A free-standing (100) slab, 2.96 nm thick, of CoAl (Pm-3m) (21 atomic layers, both faces Al-terminated) was studied in RPBE on rescaled PBEsol geometries, where its maximum atomic magnetic moment equals 0.62 μ_B, its lowest signed atom-resolved magnetic moment (positive along the largest moment) equals -0.01 μ_B and its net magnetic moment per 21-atom cell (sum of atomic moments) equals 1.74 μ_B.
Within r²SCAN-D4//ωB97X-D3(BJ), the gas-phase dissociative electron attachment e⁻ + MoCp2H2 → MoCpH2⁻ + Cp (remark: not checked against measurements; the double hybrid and the other functionals disagree) is found to have a thermochemical threshold Eth(0 K) of 3.64 eV.
the reaction CrO(OH)(g) + e⁻ → CrO⁻(g) + OH(g) was studied in B2GP-PLYP-D3(BJ)//ωB97X-D3(BJ) (remark: not checked against measurements; a ground state's spin is unsure), where its thermochemical threshold Eth(0 K) equals 3.52 eV.
A loss peak (mostly the Si-O stretch of O bonded to Hf and Si) in the infrared difference spectrum (after less before, reacting groups only, field normal to the surface, 20 cm-1 line width) of the step O-HfCl3* + N2H4 → O-HfCl2(NHNH2)* + HCl (earlier: HfCl4 binds at O-H and loses Cl as HCl) on hydroxylated (101) face of α-cristobalite SiO2 with 4.9 OH nm⁻² present as single silanols (1.6 nm² cell) was studied in r²SCAN+rVV10 (remark: such values missed their lab check in r2SCAN+rVV10; the product may have lower forms), where its harmonic wavenumber equals 1029 1/cm.
Within LC-ωPBE-D3(BJ)/SMD//B3LYP-D4, Si-Sn bond breaking by HF(aq) in SiGeSn modeled as a SiH3-SnH3 cluster (3 further explicit waters, etchant at 1 mol/L, associative path) (remark: this method missed its lab check) is found to have a reactant-complex free energy at 25 °C, referenced to the free reactants of 29.6 kJ/mol, a ΔG(separated reactants → TS1) for Si-F formation with 2 H transfers at 25 °C of 74.3 kJ/mol, a ΔG(INT1, adduct) at 25 °C relative to separated reactants of 76.9 kJ/mol, a relative free energy of the bond-cleaved second intermediate bearing a new group on its center (25 °C, sum of isolated reactants set to zero) of 83.0 kJ/mol, a Gibbs free energy of TS3 (2 H transfers) relative to the separated reactants at 25 °C of 81.4 kJ/mol and a ΔG of the product complex vs. separated reactants (25 °C) of -31.0 kJ/mol.
Within r²SCAN, an O atom (bonded to 4 In; 3.87 Å from the defect) at an O vacancy (charge 0; the missing O was bonded to 2 In and 1 Ga; nearest metals In at 1.7 Å, In at 1.8 Å, Ga at 2.2 Å, In at 3.6 Å and Zn at 3.8 Å) in amorphous In-Ga-Zn oxide (In:Ga:Zn = 10:1:1) (remark: such values missed their lab check; a learned potential made the glass; it may ionize in a larger cell) is found to have a NQCC C_Q for ¹⁷O of 1.49 MHz and a quadrupole asymmetry parameter η of 0.35.
Zr(NMe2)4 adsorbed on hydroxylated bixbyite Y2O3(111), with 3.1 bridging OH per nm² (coverage 0.52 per nm², intact) was studied in RPBE-D3//r²SCAN+rVV10 (remark: not checked against measurements), where its binding energy to the surface (negative if bound) equals -1.88 eV.
Within optB86b-vdW on r²SCAN geometries, Pt_i in Ti2N (P42/mnm) (remark: not checked against measurements) is found to have a dissolution energy of Pt, referenced to bulk Pt of 3.47 eV.
Within r²SCAN+rVV10//rev-vdW-DF2, cod adsorbed on Al/Ir-terminated IrAl(110) (cod: 1,5-cyclooctadiene) (remark: the same calculation in rev-vdW-DF2 missed its lab check) is found to have a ΔE_ads (negative for stable adsorption) of -2.23 eV and a reaction energy of formation from gaseous CH4 and gaseous H2 of 6.98 eV.
Within r²SCAN+rVV10, the reaction H(g) → H(surface) on initially unpassivated silicon (111), 2×2 adatom model with rest atoms, after adsorbing 3.9 hydrogen atoms per nm² (1.53 nm² cell) (remark: this method missed its lab check on metals) is found to have a coverage-averaged reaction energy, 0 → this coverage of -3.23 eV.
Within transition-state theory on r²SCAN+rVV10, one HF molecule in a-Si:H with 10 at.% H (H12Si108 model) (remark: not checked against measurements; a learned potential made the glass; for the intact gas, which may also react with the glass; uncertain by an order of magnitude or more; a real film may be far more permeable; in some cells a lower path may be missing, or another electronic state may be lower, or one of the path's saddles is unconfirmed, so the barrier may be too low) is found to have a base-10 logarithm of the dilute-gas permeability P in mol/(m s Pa) at 25 °C, median across 5 cells of -53.7, a base-10 logarithm of the dilute-gas permeability P in mol/(m s Pa) at 200 °C, median across 5 cells of -39.2 and a base-10 logarithm of the dilute-gas permeability P in mol/(m s Pa) at 400 °C, median across 5 cells of -31.9.
Within CCSD(T)//PBE0-D3(BJ), the gas-phase reaction VI4 + NH3 → VI3(NH2) + HI (remark: not checked against measurements; the program warned about an electronic state) is found to have a ΔH_rxn at 298 K of 31.6 kJ/mol.
Within LAK on r²SCAN geometries, an O atom (bonded to 2 Ga and 1 Zn; to 1 In, 2 Ga and 1 Zn without the defect; 2.64 Å from the defect) at interstitial H (charge -1; as a hydroxyl; nearest metals Ga at 2.5 Å, Ga at 2.6 Å, Zn at 2.6 Å, In at 2.7 Å and Ga at 2.8 Å) in a-InGaZnO4 (cooling rate 270 K/ps) (remark: such values missed their lab check; a learned potential made the glass; it may ionize in a larger cell; metals trap two of the electrons, and in HSE06 such forms are almost never as stable as charge +1; includes a lasting rearrangement of the glass) is found to have a NQCC C_Q for ¹⁷O of 3.06 MHz.
A vacancy of O next to interstitial H in Si2N2O (Cmc21) (charge -2, spin 1/2, about C1 symmetry, nucleus: Si with 1 O at 1.64 Å and 3 N at 1.70 to 1.74 Å, 4.66 Å from the atom with the most spin) was studied in PBEsol on HSE06 geometries (remark: the isotropic part lacks core polarization), where its isotropic part of the ²⁹Si hyperfine tensor equals -31.3 MHz and its axial component b of the ²⁹Si hyperfine tensor (A∥ = a + 2b) equals -1.99 MHz.
a two-atom system of uncharged Ca and Ni in free space (lowest electronic state found, relative to the separate atoms) was studied in scalar-relativistic r²SCAN (remark: not checked against measurements), where its interaction energy ΔE_int at 0.2 Å equals 10460.1 eV, its interaction energy ΔE_int at 0.25 Å equals 6433.1 eV, its interaction energy ΔE_int at 0.3 Å equals 4124.7 eV, its interaction energy ΔE_int at 0.35 Å equals 2771.4 eV, its interaction energy ΔE_int at 0.4 Å equals 1950.3 eV and its interaction energy ΔE_int at 0.45 Å equals 1424.0 eV.
ScCu4In (F-43m) (r2SCAN structure) was studied in r²SCAN, where its Sharvin conductance per unit area through the (001) plane equals 0.0623 ×10¹⁵ S/m², its Sharvin conductance per unit area through the (110) plane equals 0.0653 ×10¹⁵ S/m² and its Sharvin conductance per unit area through the (111) plane equals 0.0656 ×10¹⁵ S/m².
Within rev-vdW-DF2, Mo(NMe2)4 adsorbed on bare Ru(0001) (coverage 0.99 per nm², intact) (remark: the same calculation in r2SCAN+rVV10 missed its lab check) is found to have a binding energy to the surface (negative if bound) of -3.83 eV.
Within HSE06-D3(BJ)//r²SCAN+rVV10, the reaction GaCH3(g) → GaCH3* (adsorption of a growth species) on clean GaAs (110) facet (1.35 nm² cell) (remark: not checked against measurements) is found to have an adsorbate binding energy Eb (negative if bound) of -1.96 eV.
Within r²SCAN+rVV10, Pca2₁ ZrO2 with 6.25% Ce on the cation sites ((111) film at +3% biaxial strain, one quasi-random Zr30Ce2O64 cell, uniform polarization reversal with the polar and spacer layers swapping roles) is found to have a mean anion shift relative to the cation sublattice of 0.456 angstrom and an effective anion charge averaged over the switching path of -1.94 e.
a bcc Mo bicrystal with H at its Σ3 (110) twist boundary (most stable site, one solute atom per 0.84 nm²) was studied in r²SCAN, where its d_min(H-Mo) at the H solute equals 1.95 angstrom, its Bader charge of the H solute equals -0.49 e and its volume of the Voronoi polyhedron around the H solute equals 8.9 Å³.
Zn_Ni in Ni (Fm-3m) was studied in RPBE (remark: this method missed its lab check), where its formation energy relative to the unstrained crystal at -1.5% hydrostatic volume strain equals 37 meV, its formation energy relative to the unstrained crystal at +1.5% hydrostatic volume strain equals -37 meV, its strain-induced change in formation energy, (111) biaxial strain of -2% equals 72 meV, its strain-induced change in formation energy, (111) biaxial strain of +2% equals -69 meV, its formation energy change ΔE_form (uniaxial stress ∥ [100], -1% strain) equals 7 meV and its formation energy change ΔE_form (uniaxial stress ∥ [100], +1% strain) equals -7 meV.
Within B2GP-PLYP-D3(BJ)//ωB97X-D3(BJ), the gas-phase EI fragmentation pathway GaHCl + e⁻ → GaH + Cl⁺ + 2e⁻ (remark: not checked against measurements) is found to have a thermochemical threshold Eth(0 K) of 15.82 eV.
Within r²SCAN on r²SCAN+rVV10 geometries, a t-ZrO2 (110) slab in vacuum (P42/nmc, 6 cation layers) (indexed on a 3.6 × 3.6 × 5.2 Å cell, with 2 NH3 taken up on each face per 26 Å² cell) (remark: not checked against measurements; it may have no barrier to the lower form; only metastable) is found to have an E_surf (mean of both faces, relative to the crystal and free NH3 at 0 K) of 0.9 J m⁻², a ΔE vs. bulk m-phase (P21/c) and free NH3 at 0 K of 325.5 meV per cation and an adsorption energy per NH3 relative to the bare film (negative if favorable) of -0.810 eV.
Within r²SCAN+rVV10//rev-vdW-DF2, the reaction Si2Cl6* → 2 SiCl3* on Ni/Si-terminated NiSi(111) precovered with 2.6 Si per nm² (1.16 nm² cell) (remark: the same calculation in rev-vdW-DF2 missed its lab check on clean surfaces' barriers; only an estimate, as no saddle converged; the clean surface's value is doubtful; it binds differently on the clean surface) is found to have a change in transition-state energy from the clean surface, with both energies relative to the gas of 0.65 eV.
an O vacancy near the SiO2/4H-SiC interface on the polar basal-plane faces (0.9 Å into the amorphous SiO2 from interface 1, the Si face, (0001), of 4H-SiC against SiO2, at a site bonded to 2 Si) was studied in r²SCAN (remark: one site in one model; shallow levels aren't counted), where its energetically favored charge state across the whole 4H-SiC bandgap equals 0.00 e.
the gas-phase reaction AlCpI2 → AlCpI + I was studied in a collision-limit estimate on ωB97M(2)//PBE0-D3(BJ) with Lindemann falloff (remark: not checked against measurements), where its log10(k_max / s⁻¹) at 300 °C in 100 Pa N2, with k_max an upper bound on the rate constant equals -11.6.
Within transition-state theory on ωB97M-V//r²SCAN+rVV10, the reaction Ru(tmm)(CO)3 → Ru(tmm)(CO)2* + CO (Ru(tmm)(CO)3 = tricarbonyl(trimethylenemethane)ruthenium) at a full inhibitor layer of trichloro(propyl)silane (bound by Si(nPr)Cl3 + H* → SiC3H7Cl2* + HCl; 2.6 per nm²), less one molecule per cell, on amorphous Si3N4 with 4.3 NH2 and 4.3 NH per nm² (1.16 nm² cell, gas at 10 Pa) (remark: not checked against measurements; an unconfirmed saddle; its edge-sharing tetrahedra may be unusually reactive; one patch of a glass that a learned potential made; the slab has a lower form; with estimated vibrations) is found to have a log₁₀ of the net reaction rate per surface site (s⁻¹) at 150 °C, side reactions ignored of -16.0, a log₁₀ of the net reaction rate per surface site (s⁻¹) at 250 °C, side reactions ignored of -13.0 and a log₁₀ of the net reaction rate per surface site (s⁻¹) at 350 °C, side reactions ignored of -10.9.
Within r²SCAN, Pd_ad on Pd-terminated Pd2Si(10-11) (Fe2P type) (ideal cut, lowest-energy termination) (remark: not checked against measurements; the vibrations may not be converged with the k-points; the crystal distorts easily, so it may depend on the cell; may be far off, as the crystal is nearly unstable; the path runs obliquely to this direction) is found to have an attempt frequency ν0 (Vineyard) across [010] of 1.1 THz.
Within RPBE on r²SCAN geometries, Li_i migration in ZrN (Fm-3m) (remark: not checked against measurements) is found to have a migration barrier in all three dimensions of 1.35 eV and a transition-state solution energy of Li, highest saddle, vs. elemental bulk Li of 5.41 eV.
Within r²SCAN, the perfect dislocation with an angle of 60° between Burgers vector and line direction in InAs (F-43m) (Burgers vector 1/2⟨110⟩, line along ⟨110⟩, glide plane (111), core structure: glide set, with a 5/7 ring and a single period, dipole array with cores 21 Å apart) (remark: not checked against measurements; the cell has little or no gap, so it may not be converged) is found to have a shortest In-As bond length at the In core of 2.57 angstrom, a largest In–As bond distance at the In core of 2.82 angstrom and an In–In bond distance in the In core of 2.77 angstrom.
Within RPBE, a single Rh adatom on Rh(111) with a 3:1 Rh:Mo mixed surface layer (remark: the same calculation in r2SCAN+rVV10 missed its lab check on metal adatoms; the program warned about an electronic state; the added element's arrangement is assumed) is found to have an adatom adsorption energy, E_ads = E(slab+atom) − E(slab) − E(atom) of -4.524 eV.
the gas-phase electron-impact dissociative ionization e + InCl2(NH3) → InCl(NH3)⁺ + Cl + 2e was studied in r²SCAN-D4//ωB97X-D3(BJ) (remark: not checked against measurements), where its thermochemical threshold Eth(0 K) equals 10.50 eV.